half-Heusler CaAuBi; r2SCAN+rVV10; mean Bader basin volume (Ca): 14.3 Å³; mean Bader basin volume (Au): 30.0 Å³; mean Bader basin volume (Bi): 36.6 Å³
Pt5CdGe (P4/mmm); r²SCAN; interband ε2 (3 eV): 12; interband ε2 (5 eV): 6.2
BaCa2Ag (Cmcm, No. 63); r²SCAN; energy of formation: -0.1 eV/atom
La3Bi2Sb (Immm, No. 71); r2SCAN+rVV10 (remark: metallic, and in good metals electrons carry most of the heat); bulk over shear modulus: 1.72; longitudinal sound speed: 3.61 km/s; transverse sound speed: 2.07 km/s; mean sound speed: 2.30 km/s; Debye temperature: 208 K; minimum lattice thermal conductivity: 0.40 W/(m K)
SrRh2Sn2 (P4/nmm, No. 129); r²SCAN; bulk modulus: 100 GPa
Y3Rh2Ge2 (Pbcm, No. 57); r²SCAN; mean Bader charge (Y): 1.61 e; mean Bader charge (Rh): -1.36 e; mean Bader charge (Ge): -1.06 e
Mg2Pt6B (Fm-3m, No. 225); r²SCAN; energy of formation: -0.7 eV/atom
Zr2CBi2 (R-3m, No. 166); r2SCAN+rVV10; electrons per atom (filled shells, Zr 4d): 2.9; electrons per atom (filled shells, C 2p): 3.3; band centre from the Fermi level (filled shells, C 2p): -3.53 eV; electrons per atom (filled shells, Bi 6s): 1.9; band centre from the Fermi level (filled shells, Bi 6s): -10.90 eV; electrons per atom (filled shells, Bi 6p): 3.2